Computed values

With LAK on r2SCAN geometries, we obtain for an O atom (bonded to 2 Ga and 1 Zn; 3.57 Å from the defect) at an O vacancy (charge +2; the missing O was bonded to 3 Ga; nearest metals Ga at 2.2 Å, Ga at 2.5 Å, Ga at 2.6 Å, Ga at 3.1 Å and Zn at 3.1 Å) in amorphous Ga-Zn oxide (Ga:Zn = 5:1) (remark: such values missed their lab check; a learned potential made the glass) a NQCC C_Q for ¹⁷O of 4.57 MHz.

With r2SCAN meta-GGA, we obtain for an O atom (bonded to 1 In, 1 Ga and 1 Zn; 3.07 Å from the defect) at an O vacancy (charge 0; the missing O was bonded to 2 Ga and 1 Zn; nearest metals Zn at 1.6 Å, Ga at 1.7 Å, Ga at 2.3 Å, Ga at 2.8 Å and Zn at 3.7 Å) in non-crystalline In–Ga–Zn oxide with [In]:[Ga]:[Zn] = 1:2:1 (remark: such values missed their lab check; a learned potential made the glass) a NQCC C_Q for ¹⁷O of 3.81 MHz and a quadrupolar asymmetry parameter ηQ of 0.44.

Calculations on an O atom (bonded to 3 Ga; 2.71 Å from the defect) at an O vacancy (charge 0; the missing O was bonded to 3 Ga; nearest metals Ga at 1.7 Å, Ga at 2.2 Å, Ga at 2.2 Å, Ga at 3.4 Å and Ga at 3.5 Å) in amorphous indium gallium oxide with an atomic In:Ga ratio of 1:5 with LAK on r2SCAN geometries (remark: such values missed their lab check; a learned potential made the glass; includes a lasting rearrangement of the glass) yield a NQCC C_Q for ¹⁷O of 5.16 MHz.

With HSE06 on r2SCAN geometries, we obtain for an O atom (bonded to 4 Zn; 3.81 Å from the defect) at an O vacancy with one H 2.3 Å away (charge -1; as H on metal; the missing O was bonded to 1 Ga and 3 Zn; the metals nearest to the vacant site are Zn at 1.3 Å, Ga at 1.5 Å, Zn at 2.0 Å, Zn at 2.4 Å and Zn at 3.5 Å) in amorphous gallium zinc oxide with an atomic Ga:Zn ratio of 1:5 (remark: such values missed their lab check; a learned potential made the glass; metals trap two of the electrons, and in HSE06 such forms are almost never as stable as charge +1) a NQCC C_Q for ¹⁷O of -2.31 MHz.

Calculations on an O atom (bonded to 3 Ga; 3.17 Å from the defect) at an O vacancy (charge 0; the missing O was bonded to 2 Ga and 1 Zn; nearest metals Ga at 1.5 Å, Ga at 1.5 Å, Zn at 2.3 Å, Ga at 2.9 Å and Ga at 3.3 Å) in amorphous gallium zinc oxide with an atomic Ga:Zn ratio of 2:1 with LAK on r2SCAN geometries (remark: such values missed their lab check; a learned potential made the glass; the sign means little, as η is near 1) yield a NQCC C_Q for ¹⁷O of -3.84 MHz.

Calculations on an O atom (bonded to 1 Ga and 3 Zn at 1.97 to 2.00 Å) in amorphous gallium zinc oxide with an atomic Ga:Zn ratio of 1:2 (defect-free, melt-quenched sample 6) with HSE06 on r2SCAN geometries (remark: such values missed their lab check; a learned potential made the glass) yield a NQCC C_Q for ¹⁷O of -2.03 MHz.

Calculations on an O atom (bonded to 1 In, 1 Ga and 1 Zn; 3.60 Å from the defect) at interstitial H (charge +1; as a hydroxyl; nearest metals Zn at 2.3 Å, In at 2.6 Å, Ga at 2.8 Å, Zn at 2.9 Å and Ga at 2.9 Å) in non-crystalline In–Ga–Zn oxide with [In]:[Ga]:[Zn] = 1:3:2 with HSE06 on r2SCAN geometries (remark: such values missed their lab check; a learned potential made the glass; includes a lasting rearrangement of the glass) yield a NQCC C_Q for ¹⁷O of 5.40 MHz.

With HSE06 on r2SCAN geometries, we obtain for an O atom (bonded to 3 In; 1.71 Å from the defect) at interstitial H (charge +1; as a hydroxyl; nearest metals Zn at 2.5 Å, Zn at 2.5 Å, In at 2.7 Å, In at 3.0 Å and In at 3.0 Å) in amorphous indium zinc oxide with an atomic In:Zn ratio of 1:1 (remark: such values missed their lab check; a learned potential made the glass) a NQCC C_Q for ¹⁷O of 3.94 MHz.

With HSE06 on r2SCAN geometries, we obtain for an O atom (bonded to 1 In, 1 Ga and 2 Zn; 3.41 Å from the defect) at an O vacancy (charge 0; the missing O was bonded to 2 In and 1 Zn; nearest metals Zn at 1.3 Å, In at 2.1 Å, In at 2.2 Å, Ga at 2.9 Å and Ga at 3.0 Å) in non-crystalline In–Ga–Zn oxide with [In]:[Ga]:[Zn] = 2:1:3 (remark: such values missed their lab check; a learned potential made the glass) a NQCC C_Q for ¹⁷O of -3.16 MHz.

Calculations on an O atom (bonded to 1 In and 2 Ga; 3.34 Å from the defect) at an O vacancy holding two H (charge +2; as one H on metal and a hydroxyl; the missing O was bonded to 1 In and 2 Ga; nearest metals Ga at 1.9 Å, In at 2.2 Å, Ga at 2.5 Å, Ga at 2.8 Å and Ga at 3.6 Å) in amorphous indium gallium oxide with an atomic In:Ga ratio of 1:2 with HSE06 on r2SCAN geometries (remark: such values missed their lab check; a learned potential made the glass; the sign means little, as η is near 1) yield a NQCC C_Q for ¹⁷O of 5.44 MHz.

Calculations on an O atom (bonded to 2 In and 2 Zn at 1.99 to 2.21 Å) in non-crystalline In–Ga–Zn oxide with [In]:[Ga]:[Zn] = 2:1:1 (defect-free, melt-quenched sample 8) with HSE06 on r2SCAN geometries (remark: such values missed their lab check; a learned potential made the glass) yield a NQCC C_Q for ¹⁷O of -2.27 MHz.

Calculations on an O atom (bonded to 3 In and 1 Ga; 2.71 Å from the defect) at interstitial H (charge -1; as H on metal; nearest metals Ga at 1.6 Å, In at 2.0 Å, Zn at 3.0 Å, Ga at 3.1 Å and In at 3.5 Å) in non-crystalline In–Ga–Zn oxide with [In]:[Ga]:[Zn] = 2:3:1 with HSE06 on r2SCAN geometries (remark: such values missed their lab check; a learned potential made the glass; usually not the lowest form at this charge; includes a lasting rearrangement of the glass) yield a NQCC C_Q for ¹⁷O of -2.72 MHz.

With HSE06 on r2SCAN geometries, we obtain for an O atom (bonded to 2 In and 1 Ga; 3.48 Å from the defect) at an O vacancy (charge 0; the missing O was bonded to 1 In and 2 Ga; nearest metals Ga at 1.5 Å, In at 1.6 Å, Ga at 2.6 Å, Ga at 3.3 Å and In at 3.4 Å) in amorphous In-Ga oxide (In:Ga = 1:1) (remark: such values missed their lab check; a learned potential made the glass) a NQCC C_Q for ¹⁷O of 6.65 MHz.

Calculations on an O atom (bonded to 2 In and 2 Zn at 1.99 to 2.20 Å) in amorphous indium zinc oxide with an atomic In:Zn ratio of 1:2 (defect-free, melt-quenched sample 5) with r2SCAN meta-GGA (remark: such values missed their lab check; a learned potential made the glass) yield a NQCC C_Q for ¹⁷O of -2.01 MHz and a quadrupolar asymmetry parameter ηQ of 0.81.

With r2SCAN meta-GGA, we obtain for an O atom (bonded to 1 In and 2 Ga; 2.82 Å from the defect) at an O vacancy holding one H (charge +1; as H on metal; the missing O was bonded to 2 In and 1 Ga; nearest metals Ga at 1.9 Å, In at 2.3 Å, In at 2.6 Å, In at 3.2 Å and In at 3.4 Å) in amorphous indium gallium oxide with an atomic In:Ga ratio of 2:1 (remark: such values missed their lab check; a learned potential made the glass) a NQCC C_Q for ¹⁷O of 4.32 MHz and a quadrupolar asymmetry parameter ηQ of 0.35.

Calculations on an O atom (bonded to 1 In and 2 Zn; to 2 In and 2 Zn without the defect; 3.50 Å from the defect) at an O vacancy (charge +2; the missing O was bonded to 1 Ga and 3 Zn; nearest metals Zn at 2.1 Å, Zn at 2.3 Å, Ga at 2.9 Å, Zn at 2.9 Å and Zn at 3.4 Å) in non-crystalline In–Ga–Zn oxide with [In]:[Ga]:[Zn] = 1:1:2 with r2SCAN meta-GGA (remark: such values missed their lab check; a learned potential made the glass) yield a NQCC C_Q for ¹⁷O of 2.87 MHz and a quadrupolar asymmetry parameter ηQ of 0.33.